Relaxed structures from a DFT study of these cases:
- tricarbonyl(trimethylenemethane)ruthenium adsorbed on a full inhibitor layer of 1,3-diisopropylimidazol-2-ylidene (bound by IiPr → C9H15N2* + ½ H2; 1.9 per nm²) on bare Ru(0001)
- the reaction Ru(tmm)(CO)3 → C7H5O3Ru* + H* (by C-H scission; Ru(tmm)(CO)3 = tricarbonyl(trimethylenemethane)ruthenium) at a full inhibitor layer of 1,3-diisopropylimidazol-2-ylidene (bound by IiPr → C9H15N2* + ½ H2; 1.9 per nm²) on bare Ru(0001)
- the reaction Ru(tmm)(CO)3 → Ru(tmm)(CO)2* + CO* (Ru(tmm)(CO)3 = tricarbonyl(trimethylenemethane)ruthenium) at a full inhibitor layer of 1,3-diisopropylimidazol-2-ylidene (bound by IiPr → C9H15N2* + ½ H2; 1.9 per nm²) on bare Ru(0001)
- tricarbonyl(trimethylenemethane)ruthenium adsorbed on a full inhibitor layer of 1,3-diisopropylimidazol-2-ylidene (bound by IiPr → C9H15N2* + ½ H2; 1.9 per nm²), less one molecule per cell, on bare Ru(0001)
- the reaction Ru(tmm)(CO)3 → Ru(tmm)(CO)2* + CO* (Ru(tmm)(CO)3 = tricarbonyl(trimethylenemethane)ruthenium) at a full inhibitor layer of 1,3-diisopropylimidazol-2-ylidene (bound by IiPr → C9H15N2* + ½ H2; 1.9 per nm²), less one molecule per cell, on bare Ru(0001)
- the reaction Ru(tmm)(CO)3 → C7H5O3Ru* + H* (by C-H scission; Ru(tmm)(CO)3 = tricarbonyl(trimethylenemethane)ruthenium) at a full inhibitor layer of 1,3-diisopropylimidazol-2-ylidene (bound by IiPr → C9H15N2* + ½ H2; 1.9 per nm²), less one molecule per cell, on bare Ru(0001)

They can include metastable forms and reference structures, such as a clean host or a free molecule. Learned potentials proposed many of the starting structures, and made any amorphous part.

A slab (C34H51N6O3Ru101), relaxed in r2SCAN+rVV10 with the first 50 atoms held:
195
Lattice="13.485 0 0 -6.7425 11.6784 0 0 0 30" pbc="T T F"
Ru 0 1.557 6
Ru 2.697 1.557 6
Ru 5.394 1.557 6
Ru 8.091 1.557 6
Ru 10.788 1.557 6
Ru -1.349 3.893 6
Ru 1.348 3.893 6
Ru 4.045 3.893 6
Ru 6.742 3.893 6
Ru 9.439 3.893 6
Ru -2.697 6.229 6
Ru 0 6.229 6
Ru 2.697 6.229 6
Ru 5.394 6.229 6
Ru 8.091 6.229 6
Ru -4.046 8.564 6
Ru -1.349 8.564 6
Ru 1.348 8.564 6
Ru 4.045 8.564 6
Ru 6.742 8.564 6
Ru -5.394 10.9 6
Ru -2.697 10.9 6
Ru 0 10.9 6
Ru 2.697 10.9 6
Ru 5.394 10.9 6
Ru 1.348 0.779 8.126
Ru 4.045 0.779 8.126
Ru 6.742 0.779 8.126
Ru 9.439 0.779 8.126
Ru 12.136 0.779 8.126
Ru 0 3.114 8.126
Ru 2.697 3.114 8.126
Ru 5.394 3.114 8.126
Ru 8.091 3.114 8.126
Ru 10.788 3.114 8.126
Ru -1.349 5.45 8.126
Ru 1.348 5.45 8.126
Ru 4.045 5.45 8.126
Ru 6.742 5.45 8.126
Ru 9.439 5.45 8.126
Ru -2.697 7.786 8.126
Ru 0 7.786 8.126
Ru 2.697 7.786 8.126
Ru 5.394 7.786 8.126
Ru 8.091 7.786 8.126
Ru -4.046 10.121 8.126
Ru -1.349 10.121 8.126
Ru 1.348 10.121 8.126
Ru 4.045 10.121 8.126
Ru 6.742 10.121 8.126
Ru 8.073 1.563 10.241
Ru 10.792 1.562 10.241
Ru 1.354 3.89 10.247
Ru -2.692 6.222 10.246
Ru 0.006 6.226 10.247
Ru 8.089 6.229 10.238
Ru -4.062 8.57 10.244
Ru -1.353 8.566 10.245
Ru 1.345 8.554 10.241
Ru 4.047 8.568 10.235
Ru 6.735 8.568 10.235
Ru -5.406 10.896 10.248
Ru 2.714 10.9 10.241
Ru 5.398 10.888 10.231
Ru 0.009 1.561 10.259
Ru 2.7 1.567 10.26
Ru 5.392 1.551 10.255
Ru -1.353 3.888 10.258
Ru 4.04 3.898 10.26
Ru 6.749 3.886 10.253
Ru 9.434 3.883 10.264
Ru 2.7 6.234 10.25
Ru 5.392 6.225 10.254
Ru -2.691 10.901 10.253
Ru -0.017 10.9 10.25
Ru 4.089 0.799 12.308
Ru 9.469 0.767 12.291
Ru 12.138 0.798 12.268
Ru -0.02 3.101 12.283
Ru 2.715 3.098 12.303
Ru 5.368 3.128 12.286
Ru 10.833 3.117 12.305
Ru -1.358 5.419 12.288
Ru 6.744 5.449 12.281
Ru 9.438 5.412 12.275
Ru 8.134 7.718 12.334
Ru -2.721 7.786 12.291
Ru -0.027 7.804 12.338
Ru 2.686 7.796 12.336
Ru 5.448 7.806 12.279
Ru -4.002 10.117 12.343
Ru -1.335 10.145 12.293
Ru 1.345 10.096 12.257
Ru 6.709 0.747 12.409
Ru 1.347 0.842 12.354
Ru 8.07 3.153 12.389
Ru 1.321 5.417 12.368
Ru 4.115 5.439 12.376
Ru 4.036 10.114 12.358
Ru 6.724 10.088 12.395
C 7.944 1.33 13.925
C 2.616 6.52 13.913
C -5.52 10.693 13.877
C -4.212 7.536 14.163
H -3.064 7.585 14.192
N 9.134 0.648 14.405
H 1.477 10.492 14.394
N 1.219 0.333 14.511
H -1.107 5.179 14.476
N 1.494 5.838 14.534
N 3.806 5.936 14.533
C 0.05 7.886 14.482
N -4.394 9.996 14.495
C 3.64 10.215 14.468
H 12.659 0.493 14.589
N 7.966 2.615 14.61
H 9.084 6.565 14.649
H 4.831 7.736 14.553
H 0.805 8.634 14.737
H 6.545 5.959 14.839
H 3.563 9.197 14.835
H 5.459 1.357 14.903
H 0.091 2.735 14.943
H 6.204 3.718 14.909
H -0.901 8.259 14.876
C 2.376 10.922 14.887
H 4.497 10.671 14.975
C 9.912 1.582 15.114
C -4.647 8.647 15.108
C 2.449 0.457 15.213
C 9.244 2.735 15.221
C 0.381 6.602 15.209
H 7.751 8.598 15.217
C -3.645 10.965 15.209
C -0.007 0.628 15.316
C 2.034 4.792 15.32
C 3.366 4.84 15.315
C 4.657 6.924 15.279
H 10.907 1.331 15.434
C -0.815 5.692 15.411
C 6.777 2.987 15.491
H 2.779 1.415 15.582
H 9.582 3.668 15.638
H -2.658 10.736 15.58
H -1.668 6.28 15.748
C 5.975 6.332 15.7
C 5.884 1.797 15.807
C 0.002 2.057 15.8
H 1.387 4.088 15.806
H 4.072 4.173 15.783
H -0.629 4.902 16.144
H 6.513 10.288 16.067
H 0.788 6.841 16.209
H 6.57 7.103 16.195
H 2.892 7.774 16.221
H 6.43 1.022 16.349
H -0.93 2.287 16.322
H 5.819 5.532 16.418
H -2.907 8.522 16.397
C 2.116 10.864 16.391
H 5.069 2.144 16.451
H 0.82 2.229 16.505
C 3.901 7.458 16.492
C -3.997 8.526 16.481
C 6.577 11.308 16.454
H 7.836 4.516 16.657
H 1.938 9.828 16.683
H 1.24 11.449 16.679
C 7.265 3.599 16.798
H -4.302 7.574 16.919
H 4.427 8.323 16.902
H 2.983 11.23 16.948
H 5.659 11.519 17.008
H -4.294 9.331 17.159
H -6.067 11.375 17.15
H 7.881 2.886 17.35
H 3.827 6.693 17.27
H 6.398 3.835 17.418
O -0.588 9.077 17.615
O 10.269 5.153 17.796
C -0.784 8.145 18.248
C -2.415 5.737 18.37
O 1.265 4.942 18.644
C 0.368 5.6 18.917
Ru -1.13 6.674 19.427
H -2.538 8.843 20.638
H -3.585 7.335 20.728
C -2.591 7.765 20.731
C -0.238 7.631 21.248
H -0.131 8.706 21.171
H -2.585 5.174 21.375
C -1.613 5.652 21.361
C -1.545 7.079 21.423
H 0.613 7.096 21.651
H -0.793 5.073 21.768

A slab (C34H51N6O3Ru101), relaxed in r2SCAN+rVV10 with the first 50 atoms held:
195
Lattice="13.485 0 0 -6.7425 11.6784 0 0 0 30" pbc="T T F"
Ru 0 1.557 6
Ru 2.697 1.557 6
Ru 5.394 1.557 6
Ru 8.091 1.557 6
Ru 10.788 1.557 6
Ru -1.349 3.893 6
Ru 1.348 3.893 6
Ru 4.045 3.893 6
Ru 6.742 3.893 6
Ru 9.439 3.893 6
Ru -2.697 6.229 6
Ru 0 6.229 6
Ru 2.697 6.229 6
Ru 5.394 6.229 6
Ru 8.091 6.229 6
Ru -4.046 8.564 6
Ru -1.349 8.564 6
Ru 1.348 8.564 6
Ru 4.045 8.564 6
Ru 6.742 8.564 6
Ru -5.394 10.9 6
Ru -2.697 10.9 6
Ru 0 10.9 6
Ru 2.697 10.9 6
Ru 5.394 10.9 6
Ru 1.348 0.779 8.126
Ru 4.045 0.779 8.126
Ru 6.742 0.779 8.126
Ru 9.439 0.779 8.126
Ru 12.136 0.779 8.126
Ru 0 3.114 8.126
Ru 2.697 3.114 8.126
Ru 5.394 3.114 8.126
Ru 8.091 3.114 8.126
Ru 10.788 3.114 8.126
Ru -1.349 5.45 8.126
Ru 1.348 5.45 8.126
Ru 4.045 5.45 8.126
Ru 6.742 5.45 8.126
Ru 9.439 5.45 8.126
Ru -2.697 7.786 8.126
Ru 0 7.786 8.126
Ru 2.697 7.786 8.126
Ru 5.394 7.786 8.126
Ru 8.091 7.786 8.126
Ru -4.046 10.121 8.126
Ru -1.349 10.121 8.126
Ru 1.348 10.121 8.126
Ru 4.045 10.121 8.126
Ru 6.742 10.121 8.126
Ru 8.073 1.563 10.24
Ru 10.792 1.561 10.241
Ru 1.353 3.889 10.245
Ru -2.692 6.222 10.246
Ru 0.005 6.227 10.246
Ru 2.699 6.234 10.25
Ru 8.089 6.229 10.238
Ru -4.062 8.57 10.245
Ru -1.353 8.566 10.244
Ru 1.345 8.554 10.241
Ru 4.048 8.569 10.235
Ru 6.735 8.568 10.236
Ru -5.406 10.897 10.248
Ru 2.714 10.9 10.241
Ru 5.399 10.887 10.232
Ru 0.008 1.56 10.259
Ru 2.7 1.566 10.262
Ru 5.392 1.552 10.256
Ru -1.353 3.888 10.258
Ru 4.04 3.899 10.261
Ru 6.749 3.886 10.254
Ru 9.433 3.883 10.264
Ru 5.393 6.226 10.254
Ru -2.69 10.902 10.253
Ru -0.017 10.9 10.25
Ru 4.088 0.799 12.308
Ru 9.468 0.766 12.289
Ru 12.137 0.797 12.269
Ru -0.021 3.101 12.283
Ru 2.715 3.098 12.303
Ru 5.368 3.129 12.286
Ru 10.833 3.118 12.305
Ru -1.358 5.418 12.286
Ru 9.439 5.411 12.275
Ru 6.744 5.45 12.282
Ru 8.135 7.72 12.337
Ru -2.721 7.785 12.292
Ru -0.026 7.804 12.341
Ru 2.686 7.795 12.334
Ru 5.449 7.808 12.279
Ru -4 10.118 12.341
Ru -1.334 10.145 12.293
Ru 1.346 10.096 12.257
Ru 6.708 0.748 12.408
Ru 1.344 0.841 12.356
Ru 8.071 3.152 12.388
Ru 1.317 5.417 12.364
Ru 4.115 5.441 12.375
Ru 4.035 10.113 12.359
Ru 6.726 10.087 12.398
C 7.938 1.332 13.927
C 2.62 6.519 13.91
C -5.517 10.693 13.881
C -4.206 7.544 14.163
H -3.056 7.575 14.185
N 9.128 0.648 14.402
H 1.464 10.496 14.386
N 1.213 0.334 14.514
H -1.179 5.262 14.49
N 1.495 5.83 14.523
N 3.808 5.938 14.534
C 0.063 7.885 14.487
N -4.382 10.007 14.496
C 3.625 10.206 14.469
H 12.652 0.479 14.593
N 7.966 2.616 14.611
H 4.825 7.742 14.555
H 9.084 6.576 14.651
H 0.821 8.631 14.737
H 6.548 5.972 14.829
H 3.533 9.186 14.826
H 5.45 1.376 14.903
H 0.054 2.73 14.948
H 6.211 3.731 14.906
H -0.886 8.261 14.885
C 2.364 10.921 14.883
H 4.483 10.647 14.987
C 9.911 1.579 15.11
C -4.617 8.657 15.115
C 2.444 0.47 15.211
C 9.245 2.732 15.219
C 0.394 6.6 15.212
C -3.639 10.984 15.206
C -0.015 0.621 15.319
C 2.037 4.777 15.301
C 3.369 4.836 15.308
C 4.658 6.927 15.278
H 7.784 8.605 15.252
H 10.906 1.325 15.426
C -0.809 5.705 15.433
C 6.779 2.998 15.49
H 2.766 1.43 15.581
H 9.586 3.665 15.635
H -2.649 10.765 15.573
C 5.98 6.341 15.692
C 5.877 1.814 15.807
C -0.016 2.049 15.805
H 1.393 4.062 15.772
H 4.076 4.169 15.774
H -1.621 6.296 15.858
H -0.603 4.869 16.105
H 6.522 10.279 16.068
H 0.815 6.835 16.206
H 6.573 7.115 16.185
H 2.892 7.768 16.228
H -0.944 2.267 16.339
H 6.417 1.037 16.352
H 5.065 2.168 16.45
H 5.832 5.539 16.411
H -2.846 8.558 16.367
C 2.094 10.863 16.386
H 0.806 2.229 16.503
C 3.903 7.455 16.495
C -3.933 8.539 16.472
C 6.578 11.298 16.456
H 7.845 4.524 16.65
H 1.91 9.827 16.675
H 1.218 11.451 16.667
C 7.271 3.61 16.795
H -4.21 7.578 16.91
H 4.427 8.32 16.907
H 2.958 11.226 16.948
H 5.659 11.502 17.012
H -4.232 9.332 17.162
H -6.066 11.371 17.151
H 7.887 2.896 17.346
H 3.834 6.687 17.27
H 6.407 3.849 17.417
O -0.532 8.881 17.756
O 10.24 5.077 17.879
C -0.708 7.93 18.365
O 1.268 4.628 18.517
C -2.397 5.589 18.454
C 0.41 5.31 18.848
Ru -1.018 6.409 19.491
H -2.255 8.538 20.937
H -3.348 7.063 21.007
C -2.342 7.459 20.964
C 0.036 7.215 21.298
H 0.177 8.289 21.281
H -2.385 4.833 21.44
C -1.4 5.278 21.386
C -1.275 6.696 21.535
H 0.893 6.627 21.603
H -0.575 4.647 21.694

A slab (C34H51N6O3Ru101), relaxed in r2SCAN+rVV10 with the first 50 atoms held:
195
Lattice="13.485 0 0 -6.7425 11.6784 0 0 0 30" pbc="T T F"
Ru 0 1.557 6
Ru 2.697 1.557 6
Ru 5.394 1.557 6
Ru 8.091 1.557 6
Ru 10.788 1.557 6
Ru -1.349 3.893 6
Ru 1.348 3.893 6
Ru 4.045 3.893 6
Ru 6.742 3.893 6
Ru 9.439 3.893 6
Ru -2.697 6.229 6
Ru 0 6.229 6
Ru 2.697 6.229 6
Ru 5.394 6.229 6
Ru 8.091 6.229 6
Ru -4.046 8.564 6
Ru -1.349 8.564 6
Ru 1.348 8.564 6
Ru 4.045 8.564 6
Ru 6.742 8.564 6
Ru -5.394 10.9 6
Ru -2.697 10.9 6
Ru 0 10.9 6
Ru 2.697 10.9 6
Ru 5.394 10.9 6
Ru 1.348 0.779 8.126
Ru 4.045 0.779 8.126
Ru 6.742 0.779 8.126
Ru 9.439 0.779 8.126
Ru 12.136 0.779 8.126
Ru 0 3.114 8.126
Ru 2.697 3.114 8.126
Ru 5.394 3.114 8.126
Ru 8.091 3.114 8.126
Ru 10.788 3.114 8.126
Ru -1.349 5.45 8.126
Ru 1.348 5.45 8.126
Ru 4.045 5.45 8.126
Ru 6.742 5.45 8.126
Ru 9.439 5.45 8.126
Ru -2.697 7.786 8.126
Ru 0 7.786 8.126
Ru 2.697 7.786 8.126
Ru 5.394 7.786 8.126
Ru 8.091 7.786 8.126
Ru -4.046 10.121 8.126
Ru -1.349 10.121 8.126
Ru 1.348 10.121 8.126
Ru 4.045 10.121 8.126
Ru 6.742 10.121 8.126
Ru 5.369 1.572 10.195
Ru 8.119 1.573 10.218
Ru 9.432 3.876 10.23
Ru -2.698 6.22 10.243
Ru 0.031 6.229 10.241
Ru 5.386 6.226 10.235
Ru 8.097 6.219 10.236
Ru -4.048 8.573 10.234
Ru -1.352 8.56 10.234
Ru 1.369 8.551 10.211
Ru 4.051 8.559 10.238
Ru 6.752 8.584 10.242
Ru -5.392 10.904 10.224
Ru -0.018 10.883 10.228
Ru 2.701 10.892 10.243
Ru 5.384 10.899 10.245
Ru -0.003 1.544 10.268
Ru 2.73 1.55 10.267
Ru 10.784 1.555 10.273
Ru -1.343 3.868 10.261
Ru 1.347 3.888 10.261
Ru 4.034 3.89 10.264
Ru 6.763 3.878 10.255
Ru 2.699 6.233 10.266
Ru -2.711 10.924 10.273
Ru 6.753 0.766 12.213
Ru 9.449 0.743 12.281
Ru 1.386 0.853 12.323
Ru 0.001 3.068 12.304
Ru 2.682 3.15 12.308
Ru 5.376 3.17 12.322
Ru -1.309 5.44 12.269
Ru 4.061 5.468 12.295
Ru 6.713 5.471 12.253
Ru 9.427 5.472 12.293
Ru 8.043 7.748 12.293
Ru -2.682 7.76 12.256
Ru -0.034 7.842 12.268
Ru 5.392 7.755 12.27
Ru -1.349 10.1 12.266
Ru 3.992 10.07 12.329
Ru 1.369 10.161 12.296
Ru 12.11 0.841 12.402
Ru 10.857 3.103 12.406
Ru 1.369 5.436 12.377
Ru 6.754 10.119 12.432
Ru 2.695 7.776 12.498
Ru -3.984 10.012 12.511
Ru 8.109 3.074 12.613
Ru 4.036 0.828 12.716
C 5.332 10.814 13.686
C 9.644 3.9 13.817
C 5.525 1.583 13.941
C -5.452 10.594 13.904
H -1.741 5.886 14.11
N 6.782 0.929 14.275
N 1.626 0.258 14.364
N 5.698 2.964 14.395
O 9.494 5.049 14.373
C 2.391 7.159 14.372
C 7.637 7.645 14.391
C -0.328 7.977 14.359
C 1.535 10.72 14.365
C 3.093 0.232 14.536
C 7.777 1.94 14.452
C 7.118 3.196 14.492
N 1.393 6.093 14.542
H 6.619 8.022 14.544
N -4.506 9.713 14.507
C -3.321 10.473 14.538
H -1.36 8.188 14.648
H -0.605 10.691 14.59
H 2.37 11.386 14.622
H -3.141 7.356 14.704
H 0.281 8.786 14.749
H 7.668 6.614 14.755
H -0.649 4.633 14.883
H 5.304 5.577 14.878
H 1.792 9.787 14.863
O 5.165 10.74 14.882
C 0.245 11.296 14.929
H 8.656 1.699 15.028
H 1.508 2.761 14.972
C -1.039 5.655 14.954
C 0.043 6.698 15.044
H -2.453 10.057 15.028
H 3.857 3.552 15.147
H 7.447 4.016 15.101
H -0.165 0.919 15.161
Ru 11.074 2.983 15.231
C -4.878 8.468 15.228
H 3.846 9.081 15.344
H 3.415 0.813 15.391
C 0.857 0.8 15.524
C 4.89 3.539 15.507
N 3.004 7.229 15.598
C -3.645 7.702 15.612
C 1.804 5.36 15.712
C 5.354 4.953 15.779
H -1.711 5.727 15.814
C 10.751 1.384 15.902
C 1.396 2.159 15.88
H 1.249 4.508 16.048
H 0.237 6.908 16.106
H 5.714 7.572 16.125
H 8.112 8.824 16.144
H 6.364 4.988 16.187
H -3.925 6.81 16.167
H -2.953 8.284 16.226
C 3.692 8.393 16.174
H 2.353 2.116 16.402
C 2.655 6.135 16.385
C 0.197 11.411 16.448
H 0.68 2.639 16.541
H 8.897 4.22 16.47
H 4.714 5.383 16.534
H 7.076 10.608 16.467
O 10.433 0.483 16.576
H 4.64 1.693 16.638
C -5.884 11.53 16.711
H 6.02 0.213 16.779
H 7.798 0.283 16.837
C 5.016 2.706 16.774
C 9.686 3.538 16.782
C 5.032 8.066 16.811
H 1.761 9.11 16.846
H 0.219 10.41 16.881
H -4.866 11.302 17.046
H 6.058 2.649 17.1
H 5.485 9.008 17.126
C -1.51 3.345 17.16
H -0.574 3.909 17.183
C 2.776 9.017 17.224
H 9.274 2.648 17.263
H 3.038 6.024 17.385
H 0.329 0.324 17.541
C 10.797 4.161 17.521
H 3.141 10.008 17.489
H 4.438 3.175 17.573
H 12.07 2.424 17.74
H 4.914 7.443 17.702
C -2.68 5.365 18.116
H 2.748 8.399 18.126
H 9.896 5.943 18.235
H -1.764 5.784 18.519

A slab (C34H51N6O3Ru101), relaxed in r2SCAN+rVV10 with the first 50 atoms held:
195
Lattice="13.485 0 0 -6.7425 11.6784 0 0 0 30" pbc="T T F"
Ru 0 1.557 6
Ru 2.697 1.557 6
Ru 5.394 1.557 6
Ru 8.091 1.557 6
Ru 10.788 1.557 6
Ru -1.349 3.893 6
Ru 1.348 3.893 6
Ru 4.045 3.893 6
Ru 6.742 3.893 6
Ru 9.439 3.893 6
Ru -2.697 6.229 6
Ru 0 6.229 6
Ru 2.697 6.229 6
Ru 5.394 6.229 6
Ru 8.091 6.229 6
Ru -4.046 8.564 6
Ru -1.349 8.564 6
Ru 1.348 8.564 6
Ru 4.045 8.564 6
Ru 6.742 8.564 6
Ru -5.394 10.9 6
Ru -2.697 10.9 6
Ru 0 10.9 6
Ru 2.697 10.9 6
Ru 5.394 10.9 6
Ru 1.348 0.779 8.126
Ru 4.045 0.779 8.126
Ru 6.742 0.779 8.126
Ru 9.439 0.779 8.126
Ru 12.136 0.779 8.126
Ru 0 3.114 8.126
Ru 2.697 3.114 8.126
Ru 5.394 3.114 8.126
Ru 8.091 3.114 8.126
Ru 10.788 3.114 8.126
Ru -1.349 5.45 8.126
Ru 1.348 5.45 8.126
Ru 4.045 5.45 8.126
Ru 6.742 5.45 8.126
Ru 9.439 5.45 8.126
Ru -2.697 7.786 8.126
Ru 0 7.786 8.126
Ru 2.697 7.786 8.126
Ru 5.394 7.786 8.126
Ru 8.091 7.786 8.126
Ru -4.046 10.121 8.126
Ru -1.349 10.121 8.126
Ru 1.348 10.121 8.126
Ru 4.045 10.121 8.126
Ru 6.742 10.121 8.126
Ru 5.365 1.566 10.223
Ru 8.115 1.576 10.232
Ru 9.436 3.89 10.246
Ru -2.688 6.215 10.231
Ru 0.033 6.231 10.243
Ru 5.393 6.233 10.245
Ru 8.079 6.221 10.221
Ru -4.075 8.555 10.229
Ru -1.347 8.557 10.235
Ru 1.361 8.552 10.211
Ru 4.053 8.558 10.231
Ru -5.404 10.904 10.214
Ru -0.012 10.885 10.23
Ru 2.702 10.893 10.234
Ru 0 1.544 10.261
Ru 2.734 1.561 10.258
Ru 10.781 1.559 10.264
Ru -1.354 3.879 10.264
Ru 1.358 3.888 10.258
Ru 4.034 3.892 10.265
Ru 6.763 3.88 10.262
Ru 2.701 6.23 10.262
Ru 6.731 8.58 10.253
Ru -2.676 10.933 10.252
Ru 5.399 10.884 10.254
Ru 9.456 0.745 12.283
Ru 6.777 0.762 12.261
Ru 1.371 0.859 12.309
Ru -0.015 3.093 12.289
Ru 2.693 3.155 12.31
Ru 5.372 3.169 12.334
Ru -1.301 5.441 12.279
Ru 4.086 5.464 12.299
Ru 6.703 5.485 12.277
Ru 9.441 5.461 12.298
Ru 5.43 7.747 12.297
Ru -2.737 7.78 12.26
Ru -0.036 7.843 12.283
Ru -4.01 10.098 12.26
Ru -1.334 10.096 12.268
Ru 4.008 10.076 12.325
Ru 1.398 10.151 12.296
Ru 12.116 0.839 12.352
Ru 10.869 3.08 12.411
Ru 1.372 5.418 12.379
Ru 8.138 7.729 12.36
Ru 2.689 7.764 12.424
Ru 6.76 10.115 12.53
Ru 8.139 3.077 12.613
Ru 4.086 0.706 12.857
C 9.668 4.059 13.719
C 5.297 10.772 13.732
C -5.355 10.828 13.865
C 5.647 1.508 13.969
H -1.708 5.846 14.144
H -3.086 7.505 14.173
C -4.215 7.657 14.218
N 6.923 0.907 14.33
C 2.411 7.103 14.301
N -4.176 10.134 14.335
N 1.506 0.51 14.38
N 5.754 2.899 14.407
C -0.258 8.022 14.381
C 1.719 10.731 14.351
C 7.885 1.969 14.467
C 7.163 3.196 14.488
C 2.908 0.73 14.627
N 1.386 6.099 14.593
C -3.175 11.133 14.613
H 2.551 11.426 14.567
H -1.269 8.314 14.682
H 0.418 8.789 14.743
H -0.401 10.66 14.725
H 8.977 6.759 14.776
H 0.94 2.991 14.857
O 9.72 4.324 14.947
H 2.019 9.813 14.858
O 5.04 10.894 14.907
H 5.912 7.544 15.012
H 3.917 8.995 14.991
C 0.456 11.287 14.988
H -0.408 0.854 15.111
H 8.737 1.763 15.125
H 7.474 4.04 15.077
H -0.747 4.688 15.133
C -1.063 5.725 15.05
C 0.051 6.737 15.088
C -4.403 8.873 15.112
H 3.91 3.42 15.21
H 5.354 5.429 15.173
H 3.123 1.507 15.338
H -2.374 10.85 15.28
N 3.15 7.177 15.444
H 8.026 8.919 15.386
C 0.604 0.961 15.486
C 4.94 3.351 15.578
C 0.852 2.416 15.788
C 1.828 5.431 15.787
H -1.793 5.923 15.842
C 4.028 8.294 15.815
C 5.498 7.945 15.944
Ru 10.594 2.686 16.023
C 5.4 4.723 16.005
H 0.26 6.97 16.143
H 1.224 4.672 16.244
H -2.503 8.773 16.183
H 6.02 8.876 16.168
C 2.792 6.174 16.333
H 1.756 2.57 16.383
H -0.003 2.794 16.353
H 6.409 4.713 16.417
C -3.575 8.835 16.387
H 4.753 1.372 16.487
H 7.274 10.729 16.503
C 0.559 11.406 16.506
C 0.803 0.086 16.712
C 5.048 2.387 16.75
H 8.143 0.359 16.804
H 4.753 5.064 16.802
H 5.687 7.243 16.758
C 10.999 1.185 16.89
H -3.852 7.939 16.941
H 0.734 10.409 16.913
H 6.387 0.113 16.955
H -3.764 9.704 17.02
H 1.84 0.129 17.057
H 6.072 2.359 17.131
C 3.508 8.919 17.1
H 2.429 9.078 17.053
H 8.241 3.428 17.192
H 3.23 6.116 17.313
H 3.991 9.882 17.251
H -1.214 4.391 17.432
H 0.159 0.437 17.517
C 9.227 3.112 17.541
O 11.176 0.298 17.631
H 4.401 2.732 17.56
C -1.987 3.653 17.661
C 10.151 4.208 17.9
C 9.844 5.51 18.042
H 8.814 5.85 18.049
H 3.724 8.289 17.967
H -2.862 6.253 18.177
H 9.155 2.309 18.276
H -1.639 2.947 18.417
